First-principles data

formula; space group; theory; cell volume per atom [Å³ per atom]
CoVTa; Ima2; HSEsol; 13.5
Cu2CoPt; I-4m2; DFT-r2SCAN; 12.5
ZrSe2; R-3m; r2SCAN+D3(BJ); 26.2
Ag2CdSiS3Te; Cm; DFT-r2SCAN; 24.2
Hg3SSe2; Cc; PET-OMAD-S (machine-learned potential); 27.6
Pt7Ti; I4/mmm; DFT-PBEsol; 14.9
In3Ga2As2Sb3; R3m; DFT-r2SCAN; 30.0
TiWNb2O8; Cmmm; DFT-PBEsol; 11.2
Mo2Nb2TaSi10; Fmmm; r2SCAN+D3(BJ); 13.9
AlCd2ZnPt4; Fmm2; DFT-PBEsol; 15.4
Mo2SeTe3; C2/m; r2SCAN+rVV10; 24.5
HgCaSrAs2; Cmc21; MACE-MPA-0 (machine-learned potential); 27.2
ZrHf2Se4; P1; DFT-PBEsol; 21.4
Y3LuNi16Cd4; P-43m; DFT-PBEsol; 13.8
ZnMg5Hg2Cd2Se10; Pm; DFT-PBEsol; 26.7
NiMo2W3; Amm2; EAM (force field); 15.3
ordered Cs0.5K0.5C; Pnma; DFT-PBEsol; 26.3
La2Mg; Cmcm; r2SCAN+D4; 33.5
Fr3FeF6; Fm-3m; r2SCAN+rVV10; 21.8
Ba2MgAgAl4; C2/m; DFT-HSE06; 28.6
Sr2CdSb2; Cmc21; PET-MAD-S 1.6 (machine-learned potential); 33.7
Pt3AlCu2Ti4; Amm2; DFT-PBEsol; 14.4
CaCu4P2; P42/mnm; DFT-r2SCAN; 14.2
Y2ScTi3Pt3; Amm2; DFT-PBEsol; 19.3
Sn5GaFe8Ge2; I4/mmm; DFT-PBEsol; 13.5
Sn4As3S; Cmmm; SevenNet-0 (machine-learned potential); 24.5
PtPd3O2Cl4; C2/m; DFT-HSE06; 20.4
Ni2Pd13; P-1; DFT-r2SCAN; 14.5
Ru2GeSi; P21; DFT-PBEsol; 13.5
NiHf4Ge; I422; DFT-PBEsol; 18.1
WCo7Rh; Imm2; DFT-r2SCAN; 11.7
BaAgSbSe3; P21/m; PET-OMat-S+D3(BJ) (machine-learned potential); 27.0